Computed values

Crystal, Symmetry, Functional, Result, experiment
Ga3In2, R-3m, DFT (r2SCAN), number of 5s electrons per indium atom in filled states 1.2; EF-referenced center of mass of the occupied In 5s partial DOS -4.89 eV; number of 5p electrons per indium atom in filled states 1.7; EF-referenced center of mass of the occupied In 5p partial DOS -3.77 eV; number of 4s electrons per gallium atom in filled states 1.2; EF-referenced center of mass of the occupied Ga 4s partial DOS -5.72 eV, -
Hf4CoGa3, Pmm2, DFT (r2SCAN), mean atoms-in-molecules (AIM) charge on Hf 1.38 e; mean atoms-in-molecules (AIM) charge on Co -1.48 e; mean atoms-in-molecules (AIM) charge on Ga -1.35 e, -
F7Na3Y, Cm, DFT (r2SCAN), nearest-neighbour Y–F distance 2.16 Å; nearest-neighbour Na–F distance 2.24 Å, -
Au4Cu5Ga, P-1, DFT (r2SCAN), number of 3d electrons per copper atom in filled states 9.8; EF-referenced center of mass of the occupied Cu 3d partial DOS -2.70 eV; number of 5d electrons per gold atom in filled states 9.7; EF-referenced center of mass of the occupied Au 5d partial DOS -5.11 eV; number of 4s electrons per gallium atom in filled states 1.4; EF-referenced center of mass of the occupied Ga 4s partial DOS -7.20 eV, -
Cr2Fe3Rh4, C2/m, DFT (r2SCAN), volume per atom 13 Å³/atom, -
BrCuO8S2, C2/m, hybrid DFT (HSE06), calculated E_gap 0.9 eV, -
Pd4Sn4Sr3, C2/m, DFT (r2SCAN), real dielectric function ε1(633 nm) -6.1; imaginary relative permittivity (2nk) at 633 nm 8.9, -
Cl7CuRb2, I4/mmm, r²SCAN+rVV10, number of 4p electrons per rubidium atom in filled states 6.0; mean energy of the filled rubidium 4p states measured from the valence band edge -8.95 eV; number of 3d electrons per copper atom in filled states 9.3; mean energy of the filled copper 3d states measured from the valence band edge -2.62 eV; number of 3p electrons per chlorine atom in filled states 5.4; mean energy of the filled chlorine 3p states measured from the valence band edge -1.76 eV, -
CaCeNb2O8, I-4, DFT (r2SCAN), energy above the hull (EAH) 23 meV per atom; cohesive energy per atom 6.72 eV atom⁻¹; mass density 5.41 g/cm³, -
CoNi2Rh, I-4m2, DFT (r2SCAN), number of 3d electrons per cobalt atom in filled states 7.6; EF-referenced center of mass of the occupied Co 3d partial DOS -3.04 eV; number of 3d electrons per nickel atom in filled states 8.8; EF-referenced center of mass of the occupied Ni 3d partial DOS -2.24 eV; number of 4d electrons per rhodium atom in filled states 8.4; EF-referenced center of mass of the occupied Rh 4d partial DOS -3.20 eV, -
As2FeTi3, P-4m2, DFT (r2SCAN), mean Bader atomic volume of titanium 10.9 Å³; mean Bader atomic volume of iron 13.8 Å³; mean Bader atomic volume of arsenic 22.0 Å³, -
F12PdRb2Zn3, R-3m, DFT (r2SCAN), mn* parallel to the (001) plane 10 mₑ; electron effective mass along [001] 4.5 mₑ, -
Hg4Te5Zn, R3m, hybrid DFT (HSE06), calculated minimum vertical gap between the valence and conduction bands 0.23 eV; calculated band gap in the presence of spin-orbit coupling 0.00 eV, -
O4SrW, P21/c, DFT (r2SCAN), energy above the hull (EAH) 65 meV per atom; cohesive energy per atom 6.35 eV atom⁻¹; mass density 5.92 g/cm³; formation enthalpy with spin-orbit coupling -2.817 eV atom⁻¹, "O4SrW (I41/a): formation enthalpy = -398.3 kcal/mol (298 K); O4SrW (scheelite, I41/a): density = 6.354 g/cm³"
Ge2Y2Zr, P4/mbm, DFT (r2SCAN), Y-4d N(EF) per eV per Y atom 0.67; Zr-4d N(EF) per eV per Zr atom 1.05; Ge-4s N(EF) per eV per Ge atom 0.012; Ge-4p N(EF) per eV per Ge atom 0.20, -
AlNi2P, P21/c, DFT (r2SCAN), elastic stiffness constant C46 -8.7 GPa, -
Pd3Se, Cmcm, DFT (r2SCAN), optical reflectivity R at 450 nm 45 %; optical reflectivity R at 550 nm 44 %; optical reflectivity R at 633 nm 56 %; optical reflectivity R at 650 nm 57 %, -
CeNp5P6, C2/m, DFT (r2SCAN), spontaneous magnetization 0.74 T; spin polarization P at the Fermi energy -42 %, -
KNaGe2Cl6, C2/c, r²SCAN+rVV10, mean Bader atomic volume of potassium 20.4 Å³; mean Bader atomic volume of sodium 10.0 Å³; mean Bader atomic volume of germanium 23.0 Å³; mean Bader atomic volume of chlorine 32.4 Å³, -
BiInO3, Pna21, r²SCAN shifted to the HSE06 gap with spin–orbit coupling, long-wavelength limit of the optical refractive index n∞ 2.31; electronic dielectric constant 5.34; n(589 nm) 2.42; birefringence in the long-wavelength limit 0.081; birefringence (λ = 589 nm) 0.097; Abbe number (νd) 16, -
YbRhIn2, Cmcm, DFT (r2SCAN), number of 5d electrons per ytterbium atom in filled states 1.8; EF-referenced center of mass of the occupied Yb 5d partial DOS -3.32 eV; number of 4f electrons per ytterbium atom in filled states 13.7; EF-referenced center of mass of the occupied Yb 4f partial DOS -0.31 eV; number of 4d electrons per rhodium atom in filled states 8.5; EF-referenced center of mass of the occupied Rh 4d partial DOS -2.21 eV, -
As2InPt7, I4/mmm, DFT (r2SCAN), DOS at EF with SOC 0.29 per eV per atom, -
GaSb3SnZn, Imm2, r²SCAN+rVV10, E_form -0.1 eV atom⁻¹, -
AmCs3O6Sb2, P-3m1, DFT (r2SCAN), mean Bader atomic volume of cesium 34.6 Å³; mean Bader atomic volume of americium 18.0 Å³; mean Bader atomic volume of antimony 28.5 Å³; mean Bader atomic volume of oxygen 16.3 Å³, -